Calculated properties

## CaLa2GeO6 (R-3)
HSE06 hybrid DFT results
ΔHf: -2.93 eV per atom

## Zn4MnS5 (P3m1)
r²SCAN+rVV10 results
ΔHf: -0.99 eV per atom

## YIrSi (P2_13)
r2SCAN meta-GGA results
ΔHf: -1.08 eV per atom

## Na3SnF7 (Cm)
r²SCAN+rVV10 results
ΔHf: -2.94 eV per atom